Simulation summary

[DFT (PBEsol)] SnPb4Se5S [C2/m]: ΔH_f = -0.38 eV atom⁻¹
[DFT (PBEsol)] AgSn [I4/m]: ΔH_f = 0.02 eV atom⁻¹
[rev-vdW-DF2] WCl4 (tungsten tetrachloride) [C2/m]: ΔH_f = -1.02 eV atom⁻¹ [observed: formation enthalpy = -0.929 eV/atom (298 K)]
[SCAN] YAgTiS4 [Imma]: ΔH_f = -1.53 eV atom⁻¹
[DFT (PBEsol)] Cd5S2Se3 [C2]: ΔH_f = -0.60 eV atom⁻¹
[r²SCAN+SOC] CaAu2AgAl2 [P-3m1] (remark: doubtful: it includes the strain energy of another functional's geometry): ΔH_f = -0.56 eV atom⁻¹
[DFT-LDA] Hg3S2Se [P3m1] (remark: doubtful: it includes the strain energy of another functional's geometry): ΔH_f = -0.21 eV atom⁻¹
[PET-OMAD-S (machine-learned potential)] LaSc2Rh9 [C2/m]: ΔH_f = -0.44 eV atom⁻¹
[mBEEF] Sr2GeAs2 [P21/c] (remark: doubtful: it includes the strain energy of another functional's geometry): ΔH_f = -0.97 eV atom⁻¹
[r2SCAN meta-GGA] K2NbCl6 (potassium hexachloroniobate(IV)) [P-3m1]: ΔH_f = -1.85 eV atom⁻¹ [observed: K2NbCl6 (Fm-3m): formation enthalpy = -1594 kJ/mol]
[r2SCAN meta-GGA] In3GaAsSb3 [R3m]: ΔH_f = -0.25 eV atom⁻¹
[DFT (PBEsol)] ZnSiO3 [Pnma]: ΔH_f = -2.14 eV atom⁻¹ [observed: ZnSiO3 (phase not stated): formation enthalpy = -1260 kJ/mol (298 K)]
[r²SCAN+D3(BJ)] Hf3ZrSe6Te2 [Cm]: ΔH_f = -1.41 eV atom⁻¹
[HSE06 hybrid DFT] Co3Ni2Ag [P-6m2] (remark: doubtful: it includes the strain energy of another functional's geometry): ΔH_f = 0.10 eV atom⁻¹
[HSE06 hybrid DFT] Ba4SnGeO8 [Pm]: ΔH_f = -2.43 eV atom⁻¹
[SCAN] SrCa2Mg3O6 [C2/m] (remark: doubtful: it includes the strain energy of another functional's geometry): ΔH_f = -2.97 eV atom⁻¹
[HSE06 hybrid DFT] AlGa5Si6P6 [Cm]: ΔH_f = -0.34 eV atom⁻¹
[PET-OMat-S (machine-learned potential)] MnAlB [C2/m]: ΔH_f = -0.31 eV atom⁻¹
[r²SCAN+SOC] InGa4As4Sb [Cm] (remark: doubtful: it includes the strain energy of another functional's geometry): ΔH_f = -0.38 eV atom⁻¹
[DFT (PBEsol)] Hf3Ni2Ge4 [C2/m]: ΔH_f = -0.63 eV atom⁻¹
[DFT-LDA] CsHgBrCl2 [P21/m] (remark: doubtful: it includes the strain energy of another functional's geometry): ΔH_f = -1.33 eV atom⁻¹
[PET-MAD-S 1.6 (machine-learned potential)] Sc4Pb5Ge3 [Cm]: ΔH_f = -0.33 eV atom⁻¹
[DFT (PBEsol)] MgCdHgTe3 [Cm]: ΔH_f = -0.44 eV atom⁻¹
[LAK] Ba3Al2SnO9 [P-3m1] (remark: doubtful: it includes the strain energy of another functional's geometry): ΔH_f = -2.66 eV atom⁻¹
[r2SCAN meta-GGA] Ba3Ag3Al2CdGe6 [F222]: ΔH_f = -0.41 eV atom⁻¹
[r2SCAN meta-GGA] Be2ZnHgS4 [Pm]: ΔH_f = -0.88 eV atom⁻¹
[DFT (PBEsol)] In4SeS3, sheet: ΔH_f = -0.52 eV atom⁻¹
[vdW-DF2] Hf2VS2Se4 [Cm] (remark: doubtful: it includes the strain energy of another functional's geometry): ΔH_f = -1.15 eV atom⁻¹
[MS-PBEl] InGaS3 [P61] (remark: doubtful: it includes the strain energy of another functional's geometry): ΔH_f = -0.60 eV atom⁻¹
[MACE-MPA-0 (machine-learned potential)] SrAuP [I-4m2]: ΔH_f = -0.80 eV atom⁻¹
[HSE06 hybrid DFT] Ba2FeBiO6 [Fm-3m] (remark: not the ground state; doubtful: it includes the strain energy of another functional's geometry): ΔH_f = -1.83 eV atom⁻¹
[r2SCAN meta-GGA] CoNi2Ga6 [P-3m1]: ΔH_f = -0.24 eV atom⁻¹